Computed values

- NbTa₄TiC₆ (P3m1), neutral Va_C (site 1 of 6), 48-atom host supercell: r²SCAN average nearest-neighbor outward relaxation at the defect site 0.075 Å, greatest distance moved by any host atom 0.088 Å
- Pd3Au8 (C2/m), neutral Au vacancy (site 1 of 4), 33-atom cell: r²SCAN average nearest-neighbor outward relaxation at the defect site -0.047 Å, greatest distance moved by any host atom 0.088 Å
- Ga₂In₃Sc₃N₈ (C2/m), neutral Va_In (site 2 of 2), 48-atom host supercell: r²SCAN average nearest-neighbor outward relaxation at the defect site 0.077 Å, greatest distance moved by any host atom 0.392 Å
- Ge₇Si (P2₁/m), neutral Va_Ge (site 2 of 7), 64-atom host supercell: r²SCAN average nearest-neighbor outward relaxation at the defect site -0.356 Å, greatest distance moved by any host atom 0.520 Å
- Sn₃NiIr₂Sc₃ (P31m), neutral Sc_Ir, 27-atom host supercell: r²SCAN average nearest-neighbor outward relaxation at the defect site 0.143 Å, greatest distance moved by any host atom 0.320 Å
- Sc3CoAu2 (P4/mmm), neutral Sc-on-Co antisite, 24-atom cell: GGA-PBEsol average nearest-neighbor outward relaxation at the defect site 0.131 Å, greatest distance moved by any host atom 0.217 Å
- Al₅MoTi₂ (P4/mmm), neutral Va_Mo, 32-atom host supercell: r²SCAN average nearest-neighbor outward relaxation at the defect site -0.011 Å, greatest distance moved by any host atom 0.058 Å
- Y₂CaTe₃ (P3̄m1), neutral Te_Ca, 24-atom host supercell: r²SCAN average nearest-neighbor outward relaxation at the defect site 0.240 Å, greatest distance moved by any host atom 0.569 Å
- Al₃P₂As (P3m1), neutral Va_As, 24-atom host supercell: r²SCAN average nearest-neighbor outward relaxation at the defect site -0.184 Å, greatest distance moved by any host atom 0.237 Å
- SnPd₂SrAs (P4/nmm), neutral Va_As, 30-atom host supercell: r²SCAN average nearest-neighbor outward relaxation at the defect site 0.060 Å, greatest distance moved by any host atom 0.096 Å
- Al₂Ga₅InSb₈ (P1), neutral Ga_Al (site 1 of 2), 32-atom host supercell: r²SCAN average nearest-neighbor outward relaxation at the defect site -0.009 Å, greatest distance moved by any host atom 0.012 Å
- Sr2Pd4Sn3As (P-4m2), neutral Sn vacancy (5-fold site), 30-atom cell: r²SCAN average nearest-neighbor outward relaxation at the defect site -0.179 Å, greatest distance moved by any host atom 0.349 Å